r²SCAN run on orthorhombic palladium monogermanide, point defect V_Ge[0], Ge-rich finished: unrelaxed formation energy = 1.31 eV, change of net moment = 0.0 μB
HSE run on La6WO12 (R-3), interstitial O finished: transition level above valence band (+2/0) = 1.02 eV, transition level below conduction band (+2/0) = 3.55 eV, transition level above valence band (0/-2) = 1.96 eV, transition level below conduction band (0/-2) = 2.61 eV
r²SCAN run on TmPtSi (001) (Pnma), terminated by PtSi over Tm finished: work function = 4.56 eV
r²SCAN+rVV10 run on Sr3Se2S (Immm), (001) surface, ending in Se over Sr, from the bulk band edges finished: electron affinity = 2.46 eV